Computed values

formula & symmetry & system & theory & lowest optical phonon at the zone centre (negative if imaginary) [cm⁻¹] \\
\hline
ZrSiS & P4/nmm & +2.4% biaxial strain in the (001) plane & PBE & 118.4 \\